formula	symmetry	system	expt.	functional	theoretical largest eigenvalue gap in the neighborhood of the Fermi level [eV]	theoretical occupied-unoccupied gap [eV]
trigonal Ga₃AlAs₄	No. 156	neutral Al(Ga) (site 2 of 3), supercell of 32 atoms	Ga0.75Al0.25As (alloy, F-43m): band gap 1.81 eV (film, 300 K, direct, reflectivity)	optB88-vdW	0.449	0.449
monoclinic InGa₂AlO₆	No. 8	-	-	DFT-HSE06	3.567	3.567
tetragonal GaAlN₂	No. 115	O(N) (next to 4 Al), x_O = 12.5%	-	DFT-PBEsol	2.150	0.000
rhombohedral GeSb₂Se₄	No. 160	S(Se) (next to 6 Sb), 1/16 substitution	-	DFT (LDA)	0.221	0.221
orthorhombic CsCNS	No. 62	-	-	HSE06@PBE	5.528	5.528
Sn₂ZrPtS₄Se₄	-	2D sheet	-	DFT-HSE06	1.228	1.228
trigonal AlBN₂	No. 156	-2% biaxial strain in the (0001) plane, indexed on the ordered cell	-	HSE06@PBE	4.925	4.925
rhombohedral MgCdTe₂	No. 160	neutral V(Te) (next to 1 Cd and 3 Mg), supercell of 28 atoms	-	PBE0	3.234	3.234